First-principles data

rutile MgF2(001), 7.7 Å film by revTPSS → electron affinity 1.6 eV
NbSiC2 (P63mc) by GGA-PBEsol → lattice constant a 3.184 Å, lattice constant c 11.06 Å, density 4.958 g/cm³, mean distance to the nearest neighbour 1.954 Å, shortest distance between two atoms 1.918 Å
ordered Sn0.25Ge0.5Si0.25O2 (Imm2) by HSE06@PBE → theoretical widest gap near the Fermi level 3.733 eV, theoretical gap between filled and empty levels 3.733 eV
HgCd (R-3m) by GGA-PBE → density of states within about 0.2 eV of the Fermi level 0.355 states/eV per atom, mean Fermi velocity 12.35 10⁵ m/s
epsilon-InSe, ultrathin sheet, 1 layer by PBE+D3(BJ) → electron effective mass 0.18 electron masses
GeSiCSn (P3m1) by GGA-PBEsol → volume 18 Å³ per atom
wurtzite Si0.5Ge0.5 by PET-OMat-S (machine-learned potential) → volume 22 Å³ per atom
Ta2O5 (Pmmn), (010) surface, 6.5 Å film by GGA-PBEsol → mean distance to the nearest neighbour 1.927 Å, distance between the film's outermost nuclei 4.529 Å, shortest distance between two atoms 1.878 Å